crystal & space group & system & theory & remark & result \\
\hline
Al₂Ta₂Hf & - & (100) surface slab, film thickness ~11 Å, plane indexed on the ordered lattice, In replacing the outermost Al atoms & HSE06 hybrid DFT & - & DOS within ~0.2 eV of EF 0.683 states/eV per atom \\
Nb₂TaSi₂ & P4/mbm, tetragonal & - & optB88-vdW & - & DOS within ~0.2 eV of EF 0.603 states/eV per atom \\
HoAu2In & Fm-3m & (110) surface, 4.9 Å film & WC & doubtful: the run may have ended in a false, metastable or unconverged electronic or spin state & DOS within ~0.2 eV of EF 4.766 states/eV per atom; spin polarization near EF -92.38 %; largest atomic spin magnetic moment 3.452 μ_B \\
NiCoSi₂ & P2₁, monoclinic & (100) facet, t_film = 8.8 Å & r2SCAN meta-GGA & - & DOS within ~0.2 eV of EF 0.625 states/eV per atom \\
Al₄GaCu₇ & P1̄, triclinic & (001) facet, t_film = 12.6 Å & r2SCAN meta-GGA & - & DOS within ~0.2 eV of EF 0.295 states/eV per atom \\
Al₂IrSc & Cmcm, orthorhombic & (001) facet, t_film = 3.5 Å & HSE06 hybrid DFT & - & DOS within ~0.2 eV of EF 0.421 states/eV per atom \\
Hf3MnIr2 & P4/mmm & (110) surface, 4.6 Å film & r²SCAN+rVV10 & doubtful & DOS within ~0.2 eV of EF 0.880 states/eV per atom; spin polarization near EF -16.42 % \\
PdIrGe₂ & Pmn2₁, orthorhombic & (100) facet, t_film = 5.4 Å & DFT-LDA & - & DOS within ~0.2 eV of EF 0.410 states/eV per atom \\
Al₂GaCa & - & (001) surface slab, film thickness ~11 Å, plane indexed on the ordered lattice, Sn replacing the outermost Al atoms & v2-sregTM & doubtful & DOS within ~0.2 eV of EF 0.370 states/eV per atom \\
NiRuMo & P2₁/m, monoclinic & (010) facet, t_film = 4.2 Å & HSE06 hybrid DFT & - & DOS within ~0.2 eV of EF 0.727 states/eV per atom \\
Mo₄Ta₃ & - & (001) surface slab, ~11 Å slab cut parallel to {100} of the cubic parent structure, with Nb occupying the outermost Mo sites & HSE06 hybrid DFT & - & DOS within ~0.2 eV of EF 0.512 states/eV per atom \\
LaPb & I41/amd & (001) surface, 16.6 Å film & GGA-PBEsol & - & DOS within ~0.2 eV of EF 0.785 states/eV per atom \\
pyrite lithium superoxide & - & (001) facet, t_film = 12.0 Å & r²SCAN+D4 & - & DOS within ~0.2 eV of EF 0.351 states/eV per atom \\
Zn₂RuHf₃ & P4/mmm, tetragonal & (110) facet, t_film = 6.9 Å & GGA-PBEsol & - & DOS within ~0.2 eV of EF 1.021 states/eV per atom \\
AlScGe & P4/nmm, tetragonal & (100) facet, t_film = 15.4 Å & GGA-PBEsol & - & DOS within ~0.2 eV of EF 0.586 states/eV per atom \\
SnHf₂ & - & (001) surface slab, thickness ~14 Å, Nb replacing the outermost Hf atoms & WC & - & DOS within ~0.2 eV of EF 1.348 states/eV per atom \\